DFT results

Q: What does r2SCAN+rVV10 give for hexagonal PtSn(101̄1) on tetragonal InGaSb₂(001) [zincblende (100)]?
A: The shortest distance across the interface is 2.44 Å and the interface dipole Δ is 0.565 eV.